## two-layer SnSSe on SnS2 heterostructure in the AbC BaC stacking, with Se-Sn-S sequence from the bottom in the top layer, stacking listed bottom to top, anions in uppercase, layers strained to a common in-plane lattice constant
optB86b-vdW results
remark: not checked against measurements
potential step (top vacuum minus bottom vacuum): -251.9 mV
interlayer shear frequency ωS in the rigid-layer model: 18.5 cm⁻¹
layer-breathing mode (LBM) frequency for rigid layers: 31.3 cm⁻¹

## bilayer of GaSe-type Ga2SSe (S-Ga-Ga-Se from the bottom) in AbbA AbbA stacking, stacking listed bottom to top, anions in uppercase
rev-vdW-DF2 results
remark: not checked against measurements
potential step (top vacuum minus bottom vacuum): 529.8 mV

## bilayer of GaSe-type GaInS2 (S-Ga-In-S from the bottom) on SnS2 in AbC BaaB stacking, stacking listed bottom to top, anions in uppercase, layers strained to a common in-plane lattice constant
HSE06-D3(BJ) on r2SCAN+rVV10 geometries results
remark: not checked against measurements
potential step (top vacuum minus bottom vacuum): -456.3 mV

## two-layer ZrSSe on ZrS2 heterostructure in the AbC AcB stacking, with Se-Zr-S sequence from the bottom in the top layer, stacking listed bottom to top, anions in uppercase, layers strained to a common in-plane lattice constant
rev-vdW-DF2 results
remark: not checked against measurements
potential step (top vacuum minus bottom vacuum): 86.7 mV
interlayer shear frequency ωS in the rigid-layer model: 16.2 cm⁻¹
layer-breathing mode (LBM) frequency for rigid layers: 38.0 cm⁻¹

## a parallel bilayer of H-WTe2 on GaS in AbbA AbA stacking, sites lettered from the bottom, anions in capitals, strained to a common lattice
HSE06-D3(BJ) on r2SCAN+rVV10 geometries results
remark: not checked against measurements
potential step (top vacuum minus bottom vacuum): -22.3 mV

## antiparallel bilayer of H-WTe2 on ZrS2 in AbC CbC stacking, stacking listed bottom to top, anions in uppercase, layers strained to a common in-plane lattice constant
HSE06-D3(BJ) on r2SCAN+rVV10 geometries results
remark: not checked against measurements
potential step (top vacuum minus bottom vacuum): 231.1 mV

## antiparallel bilayer of GaSe-type AlS on GaS in AbbA BaaB stacking, stacking listed bottom to top, anions in uppercase, layers strained to a common in-plane lattice constant
HSE06-D3(BJ) on r2SCAN+rVV10 geometries results
remark: not checked against measurements
potential step (top vacuum minus bottom vacuum): 8.5 mV

## bilayer of WSiGeN4 (N-Si-N-W-N-Ge-N from the bottom) on MoSi2N4 in AbBcBbA CbBaBbC stacking, stacking listed bottom to top, anions in uppercase, layers strained to a common in-plane lattice constant
HSE06-D3(BJ) on r2SCAN+rVV10 geometries results
remark: not checked against measurements
potential step (top vacuum minus bottom vacuum): -561.6 mV

## parallel MgBr2/ZrSe2 bilayer (MgBr2 on top) halfway between AbC AbC and AbC BcA stacking, stacking listed bottom to top, anions in uppercase, layers strained to a common in-plane lattice constant
optB86b-vdW results
remark: not checked against measurements
potential step (top vacuum minus bottom vacuum): 123.2 mV

## 3-layer stack of α-In2Se3 (fourfold side down) in AbBcA CaAbC BcCaB stacking, stacking listed bottom to top, anions in uppercase
DFT (LDA) results
remark: not checked against measurements; rough, as the gap is nearly or fully closed
potential step (top vacuum minus bottom vacuum): -2491.5 mV
out-of-plane 2D polarization (positive upward): -22.06 pC/m

## bilayer of GaSe-type GaInS2 (S-In-Ga-S from the bottom) on SnSe2 in AbC BaaB stacking, stacking listed bottom to top, anions in uppercase, layers strained to a common in-plane lattice constant
HSE06-D3(BJ) on r2SCAN+rVV10 geometries results
remark: not checked against measurements
potential step (top vacuum minus bottom vacuum): 335.4 mV

## parallel bilayer of H-WTe2 on SnS2 midway between AbC AbA and AbC BcB stacking, stacking listed bottom to top, anions in uppercase, layers strained to a common in-plane lattice constant
HSE06-D3(BJ) on r2SCAN+rVV10 geometries results
remark: not checked against measurements; rough at this method's coarser settings
potential step (top vacuum minus bottom vacuum): 46.4 mV

## bilayer of HfSSe (S-Hf-Se from the bottom) in AbC CbA stacking, stacking listed bottom to top, anions in uppercase
optB86b-vdW results
remark: not checked against measurements
potential step (top vacuum minus bottom vacuum): -59.8 mV

## bilayer of ZrSSe (Se-Zr-S from the bottom) on ZrSSe (S-Zr-Se from the bottom) in AbC AcB stacking, stacking listed bottom to top, anions in uppercase
HSE06-D3(BJ) on r2SCAN+rVV10 geometries results
remark: not checked against measurements
potential step (top vacuum minus bottom vacuum): 62.4 mV

## ZrSSe/HfSe2 van der Waals bilayer midway between AbC AbC and AbC BcA stacking, upper ZrSSe layer with Se facing HfSe2, S facing vacuum and Zr in between, stacking listed bottom to top, anions in uppercase, layers strained to a common in-plane lattice constant
HSE06-D3(BJ) on r2SCAN+rVV10 geometries results
remark: not checked against measurements
potential step (top vacuum minus bottom vacuum): 45.0 mV